Calculated properties

LAK on r2SCAN geometries run on glassy Ga2O3, Ga atom (bonded to 5 O; 3.89 Å from the defect) at interstitial H (charge -1; as H on metal; nearest metals Ga at 1.5 Å, Ga at 2.5 Å, Ga at 2.8 Å, Ga at 3.2 Å and Ga at 3.4 Å) (remark: such values missed their lab check; a learned potential made the glass; usually not the lowest form at this charge) finished: quadrupole coupling C_Q of ⁷¹Ga = -22.4 MHz
r2SCAN+rVV10//rev-vdW-DF2 run on N2H4* → 2 NH2* on Cp-precovered Ir(111) (1.9 Cp/nm²), 1.61 nm² cell (remark: the same calculation in rev-vdW-DF2 missed its lab check on clean surfaces' barriers; the layer has a lower arrangement that the search missed) finished: activation barrier from the adsorbed reactant = 0.42 eV